formula & symmetry & system & functional & remark & formation energy with Fermi level in mid gap [eV] & most stable charge with Fermi level in mid gap [e] \\
\hline
3R-MoS2 & - & Sc(Mo) defect, Δμi = 0 for all elements, relative to the elemental phases & r2SCAN+rVV10 with HSE06 band edges & not checked against measurements & -0.34 & -1 \\
MgZn7Se8 & F-43m & As on Zn's site, an ordered alloy, on the 4b site with 4 Se neighbours at a mean 2.47 Å, with the pure elements as reservoirs & r2SCAN with HSE06 band edges & not checked against measurements & 2.90 & 1 \\
Zn4SeS3 & P-43m, no. 215 & Sb(S) defect, ordered structure, atoms exchanged with the bulk elements & r2SCAN with HSE06 band edges & not checked against measurements & 3.23 & -1 \\
B-Ta2O5 & C2/c & Fe on Ta's site, with the pure elements as reservoirs & r2SCAN with HSE06 band edges & not checked against measurements & 6.74 & -2 \\
rhombohedral Bi2Te3 & R-3m & Y on Bi's site, with the pure elements as reservoirs & r2SCAN+rVV10 with HSE06 band edges & not checked against measurements & -3.35 & 0.00 \\
ZrHfO4 & P-1, no. 2 & Sc(Zr) defect, ordered structure, atoms exchanged with the bulk elements & rev-vdW-DF2 with HSE06 band edges & not checked against measurements & 0.69 & -1 \\
Al4Sb3As & P-43m, no. 215 & Al-site vanadium, ordered structure, atoms exchanged with the bulk elements & rev-vdW-DF2 with HSE06 band edges & not checked against measurements & 1.73 & 0.00 \\
zinc-blende BP & - & Cd(B) defect, Δμi = 0 for all elements, relative to the elemental phases & r2SCAN with HSE06 band edges & not converged with the cell's size; not checked against measurements & 5.50 & -1 \\